crystal, space group, case, theory, remark, result, expt.
SnO (tin monoxide), Pmn2_1, "freestanding sheet, layer count 3", PBE+D3(BJ), -, theoretical E_g^dir 2.107 eV, bulk SnO (P4/nmm): smallest direct gap = 2.5 eV
hexagonal yttria(11-20), P-3m1, 7.3 Å slab, HSE06@PBE, -, EA 1.35 eV, Y2O3 (Ia-3): electron affinity = 1.84 eV
Ge4SeS3, -, freestanding sheet, PBE, -, E_vac − E_VBM 4.24 eV, -
GeSb2Te4 (GST124), R3m, "freestanding sheet, 1 monolayer", r2SCAN+rVV10, doubtful: it includes the strain energy of another functional's geometry, ΔH_f -0.05 eV/atom, -